formula, symmetry, case, method, remark, result, measured
ZnO, I4cm, -4.5% biaxial strain in the (110) plane, DD-r2SCANH, -, computed smallest direct gap 3.345 eV, unstrained ZnO (P63mc): band gap = 3.44 eV (0 K)
Mg1 Se4 V2, "C2/m, no. 12", -, HISS, "doubtful: a missing or small moment may come from starting with too little spin, or none", computed smallest direct gap 0.612 eV, -
Br1 Cd3 I2 P1, "Pm, no. 6", in the Cd₃PClI₂ lattice, HSE, -, computed smallest direct gap 2.133 eV, -
Pb1 Se1 Sn1 Te1, "P2₁/m, no. 11", +3.6% [100]/[010] shear strain, HISS+SOC, -, computed smallest direct gap 0.611 eV; energy relative to the unstrained cell 3.040 meV/atom; shear stress 0.869 GPa, -